DFT results

HSE06 hybrid DFT predicts that C on Si's site near the interface of SiO2 on 4H-SiC(1-100) (0.3 Å into the amorphous SiO2 from interface 1, at a site bonded to 1 C + 3 O) (remark: one site in one model; a metastable level; includes a wider rearrangement of the stack; involves a charge that breaks a bond of the interface's own; this method missed its lab check) has a -1/-2 trap level above the valence band edge of 4H-SiC of 1.84 eV, a depth of the -1/-2 charge transition level below the conduction band edge of 4H-SiC of 1.30 eV, a (-1/-2) charge transition level above the VBM of amorphous SiO<sub>2</sub> of 4.00 eV and a depth of the (-1/-2) defect level below the conduction band edge of amorphous SiO<sub>2</sub> of 3.48 eV.